At the HSE06 hybrid DFT level, 27H-carborundum (+1% (0001) biaxial strain, out-of-plane dimension fixed) shows a computed smallest direct gap of 4.061 eV and an avg. in-plane stress (+ = tension) of 6.151 GPa. In experiments on unstrained SiC (cubic, F-43m), the smallest direct gap is 6.0 eV (300 K).

At the evGW0@PBEsol level, HfSn4S7Se3 (space group P3m1, #156) shows a computed smallest direct gap of 2.044 eV.

At the DFT (PBEsol) level, Sr4PbTe5 (space group I4/mmm, #139) shows a computed smallest direct gap of 1.354 eV.

At the PBEsol0 level, InAlSe2 (space group I-42d) (at 1 GPa) shows a computed smallest direct gap of 2.783 eV.

At the revTPSS level, BeAs2 (space group C2/c) (at 12 GPa) shows a computed smallest direct gap of 0.328 eV.

According to HSE06 hybrid DFT, half-Heusler hafnium nickel stannide (space group F-43m, #216) has a computed smallest direct gap of 1.478 eV.

At the HSE06+D3 level, Sb2Ga2SSe5 (space group Cm, #8) (+1.5% [001] uniaxial strain) shows a computed smallest direct gap of 1.181 eV, a strain-induced change in total energy of 0.896 meV/atom and a stress along the uniaxial loading direction (positive for tension) of 0.851 GPa.

According to HSE06@PBE, HfZrO2Se2 (space group Pmm2, #25) has a computed smallest direct gap of 1.840 eV.

At the HSE06+D3 level, CBrAs (space group R3m, #160) (biaxially strained by -0.5% in the (0001) plane) shows a computed smallest direct gap of 4.110 eV and a directionally averaged hole effective mass (harmonic mean) of 1.309 m₀.

At the HSE06 hybrid DFT level, diniobium pentoxide (Nb2O5) (space group Pmma, #51) (+2% (001) biaxial strain, out-of-plane dimension fixed) shows a computed smallest direct gap of 3.271 eV. Experimentally, unstrained Nb2O5 (orthorhombic, Pbam) has a band gap of 3.5 eV.

At the SCAN0 level, BaZn2Si2O7 (space group Cmcm, #63) shows a computed smallest direct gap of 6.402 eV and a 50th-percentile optical transition energy of 14.53 eV.

At the r2SCAN meta-GGA level, GaInAl2N4 (space group C2/m, #12) shows a computed smallest direct gap of 2.799 eV.

According to r2SCAN meta-GGA, Sr2AlBiO6 (space group I4/m) has a computed smallest direct gap of 1.304 eV.

At the HSE06 hybrid DFT level, Ge3Cl2Br4 (space group P-3m1) (+2.4% biaxial strain in the (0001) plane) shows a computed smallest direct gap of 3.128 eV.

At the HSE06 hybrid DFT level, BaSrCa2P2O (space group I4mm, #107) shows a computed smallest direct gap of 1.532 eV.

According to HSE06+D3(BJ), C14H4Te12 (space group P-1, #2) (P = 1.5 GPa) has a computed smallest direct gap of 0.750 eV.

According to HSE06 hybrid DFT, Ba3Mg2Cu2As4 (space group P-3m1, #164) has a computed smallest direct gap of 1.256 eV.

According to Hartree-Fock, Sb2SnTeSe4 (space group P1, #1) has a computed smallest direct gap of 7.127 eV.

According to HSE03, a sheet of PbFI has a computed smallest direct gap of 3.412 eV.

According to r2SCAN meta-GGA, Ga4Al2N5P (space group Cm, #8) (P = 6 GPa) has a computed smallest direct gap of 0.526 eV.

According to DD-RSH-CAM, In2Br3I3 (space group P-6, #174) (P = 3 GPa) has a computed smallest direct gap of 2.733 eV.

According to HSE12s, In2AlPAs2 (space group P3m1, #156) has a computed smallest direct gap of 1.239 eV and a directionally averaged hole effective mass (harmonic mean) of 0.203 m₀.

At the DFT-LDA level, alpha-beryllium monoxide (+3.6% shear deformation between [11-20] and [1-100]) shows a computed smallest direct gap of 7.574 eV. When unstrained BeO (wurtzite, P63mc) is measured, the band gap is 10.59 eV.

According to GLLB-SC, HfZrMo4O16 (space group C2, #5) has a computed smallest direct gap of 4.974 eV.

According to DD-RSH-CAM, Cs2TiClBr5 (space group I4mm, #107) has a computed smallest direct gap of 4.224 eV.

According to HSE06 hybrid DFT, Mg2ZrGeO6 (space group R3, #146) has a computed smallest direct gap of 6.189 eV.

At the sX-LDA level, C10H8Br2Cl2N2Pd (space group P-1, #2) (P = 0.5 GPa) shows a computed smallest direct gap of 3.792 eV and a directionally averaged hole effective mass (harmonic mean) of 1.514 m₀.

According to vdW-DF2, molybdenum(VI) fluoride (MoF6) (space group P-31m, #162) (P = 1.5 GPa) has a computed smallest direct gap of 3.673 eV.

According to HSE06 hybrid DFT, CdAl4SbAs3Se (space group Pm, #6) (+2.25% (100) biaxial strain, out-of-plane dimension fixed) has a computed smallest direct gap of 1.388 eV, a directionally averaged hole effective mass (harmonic mean) of 0.296 m₀, a strain-induced change in total energy of 11.93 meV/atom and an avg. in-plane stress (+ = tension) of 3.325 GPa.

According to HSE06 hybrid DFT, titanium orthosilicate (TiSiO4) (space group Cmmm, #65) has a computed smallest direct gap of 2.761 eV, a VRH shear modulus G of 166.3 GPa, a Hill-averaged Young's modulus of 414.9 GPa, an isotropic Poisson ratio (VRH) of 0.248, a polycrystalline longitudinal elastic wave velocity vl of 10.74 km/s and an aggregate shear-wave velocity VS of 6.223 km/s.

At the QSGW level, RbMg4Sb3 (space group P4/mmm, #123) shows a computed smallest direct gap of 1.871 eV.

At the QSGW level, SrPbTe2 (space group P4/mmm, #123) (lattice parameters set to CaPbTe2 values) shows a computed smallest direct gap of 1.661 eV.